DFT results

LAK ΔSCF on r²SCAN geometries run on amorphous In-Ga-Zn oxide (In:Ga:Zn = 1:3:6), Ga atom (with a share of the trapped electrons; neighbours O at 1.88, 1.88 and 1.93 Å; nearest metal Zn at 2.52 Å; 1.69 Å from the defect) at an O vacancy holding one H (charge -1; as H on metal; the missing O was bonded to 1 Ga and 3 Zn; nearest metals Zn at 1.5 Å, Ga at 1.7 Å, Zn at 2.0 Å, Zn at 2.3 Å and Ga at 3.4 Å) (remark: not checked against measurements; a learned potential made the glass; metals trap two of the electrons, and in HSE06 such forms are almost never as stable as charge +1; without the cell's charged background, about 0.2 eV higher per unit of positive charge) finished: Ga 2p core-level binding energy shift relative to the Ga average in the defect-free film = -0.66 eV
PBEsol on r²SCAN geometries run on tetragonal iridium oxide IrO2 (P4_2/mnm), substitutional Fe on the O site (remark: not checked against measurements) finished: heat of solution of iron (references: bulk Fe, O2) = 4.71 eV
B3LYP-D4/C-PCM with no outer waters run on [Sn(NH2OH)2(H2O)2]2+ cation in aqueous media, distorted seesaw, singlet, ligand bound by 2 O on N, protonated at amine N ×2; ligand, in any protonation state: hydroxylamine finished: O-H bond distance (most positive H) = 0.972 Å, ZPE correction = 358.3 kJ mol⁻¹, co-ordination number of the tin centre = 4
r²SCAN on HSE06 geometries run on monoclinic ZrO2 (P21/c), Cl on O's site next to interstitial H, charge +1, spin 1/2, on the O site with 3 Zr at a mean 2.09 Å, about C1 symmetry, nucleus: Zr with 6 O at 2.11 to 2.27 Å and 1 Cl at 2.44 Å, with the most spin (remark: this charge is never the stable one) finished: Voronoi spin population of the atom = 0.397 electrons
RPBE//rev-vdW-DF2 run on the reaction RuF5(g) + 4 AlH(CH3)2(g) → RuAl(s) + 2 Al(CH3)2F(g) + AlF3(g) + 4 CH4(g) (remark: this method missed its lab check, putting depositions too far uphill) finished: electronic energy of reaction = -16.12 eV, reaction free energy ΔG(T = 200 °C, p_i = 1 bar for each gas) = -16.14 eV, reaction free energy ΔG(T = 300 °C, p_i = 1 bar for each gas) = -16.23 eV, reaction free energy ΔG(T = 400 °C, p_i = 1 bar for each gas) = -16.31 eV
LAK ΔSCF on r²SCAN geometries run on amorphous Ga-Zn oxide (Ga:Zn = 2:1), O atom (of a hydroxyl; neighbours Ga at 1.94 Å (which has 4 O), Zn at 2.11 Å (4 O), Zn at 2.14 Å (4 O); H at 0.974 Å; 0.97 Å from the defect) at interstitial H (charge +1; as a hydroxyl; nearest metals Ga at 2.4 Å, Zn at 2.5 Å, Zn at 2.6 Å, Ga at 2.8 Å and Ga at 3.1 Å) (remark: a learned potential made the glass; without the cell's charged background, about 0.2 eV higher per unit of positive charge) finished: O 1s core-level binding energy shift relative to the O average in the defect-free film = 2.50 eV
PBEsol on r²SCAN+rVV10 geometries run on 6-cation-layer CeO2(111) slab (fluorite, Fm-3m) in vacuum, unpassivated slab, 1×2 in-plane supercell, 1 Zr in place of Ce per 102 Å², dopants in the second cation plane (remark: the same calculation in r2SCAN+rVV10 missed its lab check) finished: segregation energy from the film's middle (negative if favorable) = -0.023 eV per Zr
RPBE//rev-vdW-DF2 run on elementary step HCOOH* → HCOO* + H* on EtCp-covered Ir(211) (1.6 EtCp nm⁻²), 1.82 nm² of surface per periodic cell (remark: not checked against measurements) finished: ΔE_r (each adsorbed species calculated separately) = -1.18 eV
optB88-vdW on rev-vdW-DF2 geometries run on pristine Ta(110), ordered monolayer of the phosphonic acid C11H23O3P (R-PO(OH)2 → RPO3H* + ½ H2, R = undec-10-enyl) (remark: not checked against measurements; a small difference, which magnifies errors) finished: incremental reaction energy per added molecule (3.72 → 4.35 nm⁻², negative if exothermic) = -4.3 eV, incremental reaction energy per added molecule (4.35 → 5.21 nm⁻², negative if exothermic) = -3.0 eV
r²SCAN molecular dynamics run on bare (0001) surface of β-Si3N4 in a reconstructed form, one impact of a neutral 25 eV Br atom, normal incidence, impact parameters 1.78 Å to N (0.8 Å deep) and 0.46 Å to Si (1.9 Å deep), slab at 0 K, depth measured from the topmost host atom, positive inward (remark: one trajectory, not a mean) finished: distance from the impinging particle to its closest neighbor after 1.2 fs of simulation time = 3.56 Å, distance from the impinging particle to its closest neighbor after 9.2 fs of simulation time = 3.03 Å, distance from the impinging particle to its closest neighbor after 17.2 fs of simulation time = 2.55 Å, distance from the impinging particle to its closest neighbor after 25.2 fs of simulation time = 2.16 Å, distance from the impinging particle to its closest neighbor after 34.8 fs of simulation time = 1.75 Å, distance from the impinging particle to its closest neighbor after 37.4 fs of simulation time = 1.69 Å
optB86b-vdW on r²SCAN geometries run on cubic hafnium nitride HfN (Fm-3m), solute La atoms, chemical potentials bounded by the elemental phases or spontaneous vacancy formation, competing compounds not considered (remark: the same calculation in r2SCAN missed its lab check) finished: equilibrium activation energy for diffusion by the Hf vacancy mechanism, relative to its most stable site (Hf-rich limit) = 6.13 eV, activation energy for Hf-vacancy-mediated diffusion at equilibrium under N-rich conditions, referenced to the most stable site = 4.47 eV
r²SCAN run on cubic Rh (Fm-3m), brittle cleavage along a (111) sheet of In solutes occupying Rh lattice sites, 1 In per 4 primitive in-plane unit cells (planar density 4.0 × 10¹⁴ cm⁻²), electrically neutral cell, cleaved between layers initially 2.19 Å apart, In on the relaxed fracture surface (remark: r2SCAN probably overstates the clean faces' magnetism) finished: work function φ (of the face with In) = 4.78 eV
HSE run on A-La2O3, substitutional Co on the La site, spin state with total moment 3 μB for defect charge -1 and 2 μB for defect charge -2, metastable form of the defect at charge -1 (remark: it has rearranged away from the named sites) finished: (-1/-2) level relative to the valence band maximum = 3.62 eV, (-1/-2) level's depth below the conduction band minimum = 1.62 eV
r²SCAN+rVV10 run on perovskite SrTiO3 with 2 Pb for Sr in 8 formula units, one quasi-random cell, stress-free, space group Pm, pseudocubic axes a ≤ b ≤ c (remark: not checked against measurements; the cell is polar, so this may be a frozen ferroelectric's response; omits the quantum motion that keeps real SrTiO3 non-polar; includes local shifts around the defects) finished: P_ion (formal charges) = 20.1 μC cm⁻²
GGA-PBEsol run on Hf0.5Zr0.5O2 (polar orthorhombic, No. 29) doped with Sc on 6.25% of cation sites and H on 3.12% of anion sites, 0 GPa, Hf15Zr15Sc2O62H2 quasirandom supercell, single configuration finished: average low-frequency dielectric constant at constant strain = 23.7, ε_11^S (static, a = long axis) = 20.8, ε_22^S (static) = 25.5, polar-axis (c) static dielectric constant, strain-clamped = 24.9
r²SCAN run on amorphous oxide of In and Ga in the atomic ratio 2:1, O atom (bonded to 4 In; 2.79 Å from the defect) at an O vacancy holding two H (charge 0; as two H on metals; the missing O was bonded to 2 In and 2 Ga; nearest metals Ga at 2.0 Å, Ga at 2.0 Å, In at 2.6 Å, In at 2.6 Å and Ga at 3.5 Å) (remark: not checked against measurements; a learned potential made the glass; with the core hole its sign may differ) finished: ΔE_B(O 1s, initial state) with respect to the pristine-film O average = 0.20 eV, ΔE_B(O 1s, initial state) with respect to the same site in the defect-free cell = -0.13 eV
harmonic transition-state theory on r²SCAN+rVV10//rev-vdW-DF2 run on surface reaction CH3NH2_ads → CH2NH2_ads + H_ads on single-crystal Pt(111) (remark: the same calculation in rev-vdW-DF2 missed its lab check on barriers) finished: log₁₀ of the forward rate constant k_f (s⁻¹) at 200 °C = 2.9, log₁₀ of the forward rate constant k_f (s⁻¹) at 300 °C = 4.5, log₁₀ of the forward rate constant k_f (s⁻¹) at 400 °C = 5.7, 300 °C reverse rate constant per site at unit coverages, log10(k/s⁻¹) = 2.3, log10 of the reactive uptake coefficient per gas-surface collision at T = 300 °C = 0.0
r²SCAN+rVV10 run on 2×1-reconstructed (100) face of silicon with each row consisting of identically oriented OH–Si–Si–H dimers, band of the skeletal bend at Mo bonded to four O (mixed with the motion of the slab's own bonds; one mode per cell) at the reacting site after the step O-H* + O-MoO2Cl* → (O)2MoO2* + HCl (earlier: MoO2Cl2 binds at O-H and loses Cl as HCl), cell covering 1.2 square nanometres (remark: not checked against measurements; the product may have lower forms; less sure, as it couples to atoms that were held) finished: infrared band strength per cell for out-of-plane polarisation = 0.0 km/mol
HSE run on gallium nitride GaN, substitutional Ge on the Ga site paired with F in an interstitial position, charge +1, spin 1/2, about C1 symmetry, nucleus: F with 1 Ga at 1.87 Å, part of the defect, 2.15 Å from the atom with the most spin (remark: this charge is never the stable one; in a test radical the isotropic part was over 25% off the all-electron value) finished: smallest-magnitude principal value of the ¹⁹F hyperfine tensor = 192 MHz, ¹⁹F principal hyperfine coupling constant (intermediate in magnitude) = 193 MHz, largest-magnitude principal value of the ¹⁹F hyperfine tensor = 590 MHz, core-polarization contribution to the isotropic ¹⁹F hyperfine constant = -86.5 MHz
LAK on r²SCAN geometries run on amorphous InGaZnO_x (In/Ga/Zn molar ratio 10/1/1), O atom (bonded to 4 In at 2.12 to 2.24 Å) (the lower in coupling of 2 such), melt-quench model no. 5, without defects (remark: such values missed their lab check; a learned potential made the glass) finished: oxygen-17 quadrupolar coupling C_Q = -1.40 MHz
PBEsol on HSE06 geometries run on amorphous HfO2 on an amorphous InGa3Zn2O8 substrate, O vacancy with added 2 F (charge 0; 0.3 Å into the amorphous HfO2 from the interface; nearest its centre are F at 0.9 Å, F at 1.6 Å and In at 2.3 Å) in a stack (remark: atoms' shifts narrowly missed their lab check; one small model of the interface) finished: In 3d ΔBE due to the defect (initial state, single atom, r = 2.3 Å from the defect centre) = 0.13 eV, Hf 4f ΔBE due to the defect (initial state, single atom, r = 2.5 Å from the defect centre) = 0.25 eV, Zn 2p ΔBE due to the defect (initial state, single atom, r = 2.7 Å from the defect centre) = 0.07 eV, O 1s ΔBE due to the defect (initial state, single atom, r = 2.7 Å from the defect centre) = -0.08 eV, initial-state contribution to the defect-induced O 1s binding-energy shift ΔE_B of an individual atom 2.8 Å from the defect center (algebraically lower of 2 distinct shifts at that distance) = 0.02 eV, initial-state O 1s core-electron binding energy shift (ΔCEBE) induced by the defect on one atom lying 2.8 Å from its centre, the higher in value of 2 classes at that radius = 0.24 eV
optB88-vdW//rev-vdW-DF2 run on surface decomposition of AlF2* to AlF* + F* on the Al termination of Ni2Al3(10-11) (remark: this method puts whole depositions too far uphill) finished: ΔE_r (each adsorbed species calculated separately) = -0.23 eV
r²SCAN+rVV10 run on a free-standing (112) film of 8 cation layers cut from tetragonal (P42/nmc) HfO2, indexed on a 3.6 × 3.6 × 5.2 Å cell, with 3 HCl taken up on each face per 36 Å² cell (remark: not checked against measurements; it may have no barrier to the lower form; only metastable) finished: surface stress f_xx (x along the 5.04 Å cell edge, tensile > 0) = -2.35 N/m, magnitude of the shear component of the surface stress along the 5.04 Å axis = 0.55 N/m
optB88-vdW on rev-vdW-DF2 geometries run on bare Cu(100), ordered monolayer of the thiol C11H22S (R-SH → RS* + ½ H2, R = undec-10-enyl) (remark: not checked against measurements; without the metal adatoms that real thiolates bind; a small difference, which magnifies errors) finished: incremental reaction energy per added molecule (3.94 → 4.51 nm⁻², negative if exothermic) = -2.4 eV, incremental reaction energy per added molecule (4.51 → 5.26 nm⁻², negative if exothermic) = -2.6 eV
RPBE run on As in bcc Mo at the Σ = 3 symmetric tilt boundary, GB plane (111), rotation axis [1-10], one impurity atom per 0.69 nm² (remark: only its sign in r2SCAN was checked against measurements) finished: change in Griffith work of interfacial separation per solute atom (Rice-Wang, negative if embrittling), solute kept at the site where cleavage finds it = -0.33 eV
r²SCAN run on hexagonal SiC (P6_3mc), N on the Si sublattice at the C-terminated core of the Frank partial dislocation of vacancy character, polytype 4H, Burgers vector b = 1/4[0001], line sense ⟨11-20⟩, fault lying in (0001), best core structure located, defects 12.3 Å apart along the core (remark: not checked against measurements) finished: ε(+1/0) − E_VBM,bulk at the core = 1.27 eV, ε(0/-1) − E_VBM,bulk at the core = 1.67 eV, +1/0 charge-state transition energy in the bulk crystal, away from the dislocation, referenced to the bulk valence band edge = 1.33 eV, 0/-1 charge-state transition energy in the bulk crystal, away from the dislocation, referenced to the bulk valence band edge = 1.83 eV
r²SCAN run on amorphous oxide of In and Zn in the atomic ratio 5:1, In atom (bonded to 6 O; 3.04 Å from the defect) at interstitial H (charge +1; as a hydroxyl; nearest metals Zn at 2.4 Å, In at 2.6 Å, In at 2.7 Å, In at 3.0 Å and In at 3.1 Å) (remark: not checked against measurements; a learned potential made the glass; without the cell's charged background, about 0.2 eV higher per unit of positive charge; with the core hole its sign may differ) finished: ΔE_B(In 1s, initial state) with respect to the pristine-film In average = -0.52 eV, ΔE_B(In 1s, initial state) with respect to the same site in the defect-free cell = 0.14 eV
LDA + Kubo-Greenwood on PBEsol geometries run on cubic Al (Fm-3m), bromine atoms randomly occupying aluminum lattice sites, 2.9 defects per 100 lattice sites, static lattice, directionally averaged (remark: many defects may have changed form on relaxing) finished: ρ_0 = 10.2 μΩ-cm, ratio of residual resistivity ρ_0 to defect content = 3.5 μΩ cm per % of sites
HSE06 on r²SCAN geometries run on Ge (Fd-3m) with Ti on 0.781% of the Ge sites (3.4×10²⁰ cm⁻³), periodic array of neutral dopants, at the undoped r2SCAN lattice, no spin-orbit coupling, conduction band edge taken at L (remark: this method missed its lab check; other states lie between the host-like edges; the band edge that is followed isn't the host's outermost in this method) finished: theoretical Δ(E_C − E_V) on doping for the host-like band edges = 0.103 eV
ωB97M-V/C-PCM//B3LYP-D4 run on Si-Si bond cleavage in Si(SiH3)(OH)2-SiH3 (a cluster model of silicon) by F⁻ in aqueous solution, no additional explicit H2O molecules, 1 mol/L etchant, associative route (remark: this method missed its lab check; with so few waters the barrier may be far off) finished: effective activation Gibbs energy at 25 °C (maximum rise above the lowest preceding minimum, reactants included) = 14.4 kJ mol⁻¹, lg(k/s⁻¹) per bond from Eyring theory at 25 °C and c(etchant) = 1 mol/L = 10.3
PBE0-D3(BJ)//ωB97X-D3(BJ) run on the gas-phase dissociative ionization e⁻ + PtCl2(tmeda) → PtCl2⁺ + tmeda + 2 e⁻, tmeda: tetramethylethylenediamine (remark: not checked against measurements) finished: 0 K thermochemical limit for the reaction = 13.64 eV
r²SCAN+rVV10 run on H-terminated InN(000-1), reaction SiH4(g) + H* → SiH3* + H2(g) (exchange with a surface group; the molecule's H atom bonds to the surface group's H atom, and the rest of the molecule stays on the surface) at a surface N atom, 0.75 ML H coverage, 1.30 nm² surface cell (remark: not checked against measurements) finished: activation barrier from the adsorbed state = 0.79 eV, transition-state energy relative to the separated reactants = 0.13 eV, barrier for the back reaction of the adsorbed products = 0.65 eV, energetic span of the reaction path, desorption included (largest rise from any state to a later one) = 0.79 eV